Simulation summary

We ran r2SCAN+rVV10 on a substitutional Co impurity at the Ge site (Co_Ge) in hexagonal GST147 (P-3m1) (site fraction 1/4) and found that its substitution energy is 0.62 eV.

When a neutral vacant Sn site (Va_Sn) (5-fold site) in Y2Pd4GaSn3 (P-4m2) (calculated in a cell of 30 atoms) is calculated with HISS, the near-Fermi-level density of states (DOS, window half-width ≈ 0.4 eV) is 0.411 states/eV per atom.

We ran rVV10 on a neutral interstitial C atom (C_i) in manganese ditelluride (MnTe2) (Cmcm) (calculated in a cell of 24 atoms) and found that its maximum displacement of a host atom from its unrelaxed position is 0.397 angstrom.

When CaBi2O4 (C2/m) is calculated with LDA, the calculated energy gap is 1.81 eV.

When the (10-10) surface plane of Ti6GeSi2 (P-62m) (17.8-Å-thick slab) is calculated with rVV10 (remark: doubtful: it includes the strain energy of another functional's geometry), the γ_surf is 2.49 J m⁻².

When the (110) surface plane of CdSnHg2Se4 (Pmn2_1) (11.4-Å-thick slab) is calculated with N12, the ionisation energy is 4.71 eV.

We ran MACE-MPA-0 (machine-learned potential) on TiMnPtAl (F-43m) and found that its cell volume per atom is 14.0 Å^3/atom.

We ran GGA-PBEsol on the (001) surface of Au2Cu3Al2 (C2/m) (18.9 Å film) and found that its near-Fermi-level density of states (DOS, window half-width ≈ 0.2 eV) is 0.325 states/eV per atom.